Computed values

## cubic Li7Mg (Fm-3m)
r²SCAN results
volume: 21 Å³/atom

## tetragonal LaMg6Zn2 (P4/mmm)
r²SCAN results
bulk modulus: 46 GPa

## TlBa2AcF8 (I-4m2)
r²SCAN results
electrons per atom (filled shells, Tl 6s): 1.9
band centre from the valence band top (filled shells, Tl 6s): -1.72 eV
electrons per atom (filled shells, Tl 6p): 0.4
band centre from the valence band top (filled shells, Tl 6p): -2.86 eV
electrons per atom (filled shells, Ba 5p): 5.9
band centre from the valence band top (filled shells, Ba 5p): -9.86 eV

## orthorhombic CaZn4 (Cmcm)
r²SCAN results
nearest neighbours (Zn–Zn): 2.46 Å
nearest neighbours (Ca–Zn): 3.14 Å

## monoclinic As2Te5 (C2/m)
r²SCAN+rVV10 results
states at the Fermi level per eV per atom of its element (As 4s): 0.009
states at the Fermi level per eV per atom of its element (As 4p): 0.025
states at the Fermi level per eV per atom of its element (Te 5s): 0.003
states at the Fermi level per eV per atom of its element (Te 5p): 0.040

## tetragonal Sr3BiSe4 (I4/mmm)
r²SCAN+rVV10 results
interband ε2 (3 eV): 0.98
interband ε2 (5 eV): 4.6

## triclinic CsKSiTeSe2 (P-1)
r²SCAN+rVV10 results
electrons per atom (filled shells, Cs 5p): 6.0
band centre from the valence band top (filled shells, Cs 5p): -7.97 eV
electrons per atom (filled shells, K 3p): 6.0
band centre from the valence band top (filled shells, K 3p): -13.47 eV
electrons per atom (filled shells, Si 3p): 2.4
electrons per atom (filled shells, Te 5s): 1.8

## NH4C2HO4 (P21/c)
r²SCAN+rVV10 results
energy of formation: -0.9 eV/atom

## tetragonal HfZr2Pt (P4/mmm)
r²SCAN results
interband ε2 (3 eV): 12
interband ε2 (5 eV): 13

## Tl2TeS8 (P-1)
r²SCAN+rVV10 results
distance to the next valence band: 0.51 eV

## trigonal GaAlVF6 (P312)
r²SCAN+U shifted to the HSE06 gap results
refractive index at long wavelengths: 1.53
electronic permittivity: 2.35
refractive index at 589 nm: 1.55
birefringence at long wavelengths: 0.002
birefringence at 589 nm: 0.002
Abbe number: 37

## triclinic NaCeCl4 (P-1)
HSE results
calculated least direct gap: 4.59 eV